DFT results

When a surface Zr atom (bonded to 6 O, and to N of the adsorbate; 1.5 Å below the adsorbate-free surface's top heavy atom; one of 2 alike) beside intact adsorbed HfCp(NMe2)3 on hydroxylated monoclinic ZrO2(-111), with 4.5 bridging OH per nm² (coverage 0.75 per nm²) is calculated with HSE06 ΔSCF on r2SCAN+rVV10 geometries (remark: its lab check passed, but had no case like this; partly dissociated, with a bond stretched by over 18%; its calibration, in a metal, may not carry over; at best metastable, as a reacted form is lower; a bond of the surface opens; less sure, as electrons probably drifted into a level that the hole pulls down; less sure for a transition metal in a compound), the binding energy E_b of the zirconium 3d5/2 level with respect to the vacuum level of the surface without adsorbates (calibrated to one measured line) is 186.12 eV.